Calculations on substitutional scandium on the silicon site next to oxygen in an interstitial position (Sc_Si–O_i) in 4H-SiC (4H polytype, charge +1, spin 1, on the quasi-cubic site of Si, about C1 symmetry, nucleus: Si with 4 C at 1.83 to 1.88 Å, 1.83 Å from the atom with the most spin, mean of 2 alike) with HSE (remark: the ground state is unsure; the isotropic part lacks core polarization) yield a ²⁹Si principal hyperfine coupling constant (smallest in magnitude) of 12.8 MHz, a middle principal silicon-29 HFC value by magnitude of 13.5 MHz and a silicon-29 hyperfine interaction along the principal axis of strongest coupling of 13.9 MHz.
With CCSD(T)//ωB97X-D3(BJ), we obtain for the gas-phase dissociative ionization e⁻ + ZnCl2(SMe2) → ZnCl(SMe2) + Cl⁺ + 2 e⁻ (remark: not checked against measurements) a reaction threshold energy from thermochemistry at 0 K of 17.54 eV.
With r2SCAN+rVV10//rev-vdW-DF2, we obtain for SiBr3N(CH3)2 adsorbate on the Si-terminated (021) surface of ZrSi2 (axis setting c < a < b) (remark: the same calculation in rev-vdW-DF2 missed its lab check) an energy of adsorption (negative = exothermic) of -0.79 eV and a formation energy against CH4(g), NH3(g), SiH4(g), HBr(g) and H2(g) of -1.64 eV.
With HISS + one-dimensional multiphonon theory with HSE06 coupling, we obtain for In on Si's site next to interstitial O in diamond cubic Si [Fd-3m] (net spin 0 μB at charge +1 and 1 μB at charge 0) (remark: such values missed their lab check badly, and real capture can be far faster) a direct multiphonon-emission cross section for valence-band hole capture at 300 K, q = 0 of 1.4e-14 cm².
With r2SCAN+rVV10, we obtain for one Ta atom on defective free-standing monolayer 1H-MoS2 (a single V_S in the upper face) under 6% biaxial tension (remark: not checked against measurements) a permeation barrier through the sheet from the upper side, relative to the adsorption site where the atom lands of 1.29 eV and a ΔE‡ for upward passage through the sheet, relative to the landing site on the lower face of 1.29 eV.
Calculations on a wurtzite Al0.67Sc0.33N(0001) capacitor with short-circuited Mo(110) electrodes (8 cation planes thick, ordered alloy with zigzag chains of the rarer cation, bcc Mo strained to fit the film, abrupt single-domain model, with Hf in place of all the outermost cations at its top interface, polarized toward the top interface, planes counted from the interface that the polarization points away from) with r2SCAN+rVV10 (remark: not checked against measurements) yield an electronic density of states D(EF) in cation layer 7 of 0.0083 per eV per cation and an electronic density of states D(EF) in cation layer 8 of 0.29 per eV per cation.
Calculations on the encounter complex of MoCl5 and CH3C(O)OH in the gas-phase protolysis yielding Mo(CH3C(O)O)Cl4 and HCl (multiplicity = 2) with PW6B95-D3(BJ)//ωB97X-D3(BJ) (remark: not checked against measurements) yield an enthalpy relative to the separated reactants at 298 K of -76.9 kJ/mol.
Calculations on the gas-phase dissociative ionization e⁻ + BMe2(NC4H8) → BMe2 + NC4H8⁺ (rearranged) + 2 e⁻ (ligand: pyrrolidino) with CCSD(T)//ωB97X-D3(BJ) (remark: not checked against measurements) yield a reaction threshold energy from thermochemistry at 0 K of 10.59 eV.
With r²SCAN, we obtain for an O atom (bonded to 1 In, 1 Ga and 1 Zn; 3.87 Å from the defect) at interstitial H (charge +1; as a hydroxyl; nearest metals Zn at 2.5 Å, In at 2.5 Å, Ga at 2.7 Å, In at 2.7 Å and In at 2.9 Å) in amorphous In-Ga-Zn-O (In:Ga:Zn = 2:1:1) (remark: such values missed their lab check; a learned potential made the glass; includes a lasting rearrangement of the glass) a ¹⁷O C_Q of 4.49 MHz and an electric field gradient asymmetry parameter of 0.61.
With LAK on r2SCAN geometries, we obtain for a Zn atom (bonded to 3 O at 1.88 to 1.89 Å) in amorphous In-Ga-Zn-O (In:Ga:Zn = 5:1:6) (melt-quench model no. 5, without defects) (remark: such values missed their lab check; a learned potential made the glass) a ⁶⁷Zn quadrupolar coupling constant C_Q of 58.7 MHz.
Calculations on P at a vacancy trap site in Co [P63/mmc] (ferromagnetic, P with 12 Co neighbors, vacancy formation included, P referenced to gas-phase P2) with r2SCAN on rescaled RPBE geometries (remark: not checked against measurements; this functional tends to overestimate metals' moments) yield a solution energy without ZPE correction of -1.46 eV and a ZPE-corrected solution energy (ZPE from RPBE) of -1.45 eV.
Calculations on an O atom (in Cl2MoO2; bonded to Mo) of reacted MoO2Cl2 (inserted into a surface Ge-Ge bond) on Ge(100)-(2×1), with one H on each dimer atom (coverage 0.78 per nm²) with PBEsol ΔSCF on r2SCAN+rVV10 geometries (remark: its lab check passed, but had no case like this; other products may be lower; less sure, as electrons probably drifted into a level that the hole pulls down) yield an O 1s core-level binding energy (CLBE, from the surface's pre-adsorption vacuum level, aligned to one measured peak) of 535.60 eV.
Calculations on the reaction Sn(CF3COO)4* + 4 H* (on O) → Sn vacancy holding 4 H + Sn(CF3COO)4(g) at a top Sn atom (originally bonded to 5 O) on bare rutile SnO2(110) (1.29 nm² cell) with r2SCAN+rVV10 (remark: not checked against measurements; a state may be metastable; crowded by its periodic images; sensitive to the slab's thickness) yield an E_des of the etch product of 4.10 eV.
Calculations on a Ga atom (bonded to 4 O; 3.12 Å from the defect) at an O vacancy holding one H (charge +1; as H on metal; the missing O was bonded to 1 Ga and 3 Zn; nearest metals Zn at 2.0 Å, Zn at 2.0 Å, Ga at 2.1 Å, Zn at 2.1 Å and Ga at 3.2 Å) in a-GaZnO (Ga:Zn = 1:1) with r²SCAN (remark: such values missed their lab check; a learned potential made the glass) yield a gallium-71 quadrupolar coupling C_Q of 19.0 MHz and an electric field gradient asymmetry parameter of 0.40.
With G0W0 from r2SCAN + r2SCAN+rVV10 relaxation energies, we obtain for substitutional copper on the magnesium site (CuMg) in ordered Mg0.5Zn0.5Se [P-4m2] (alloy with ordered site occupancies) (remark: less sure for a partly filled d or f shell; the host's gap may be too narrow; not converged with the cell's size; not checked against measurements) an acceptor level (0/-) above Ev of 1.60 eV.
Calculations on thermal ALD of TiN on N/Ti-terminated TiN(100) from Ti(CH3)2Cp2, then NH3, then H2 (doses: 10 Pa for 2 s then 100 Pa for 10 s then 100 Pa for 10 s, with 5 s purges) with a mean-field microkinetic model on optB88-vdW//rev-vdW-DF2 (worse than guessing on published processes) (remark: this model missed its lab check; the model lacks some of a nitride's states, so a lack of growth may be false; the model has no sink for the precursor's carbon, so any that stays limits growth; no growth of TiN; that may be false, as this functional puts deposition too far uphill) yield a net N GPC at 100 °C of 0.00 atoms/nm² and a net Ti GPC at 100 °C of 0.00 atoms/nm².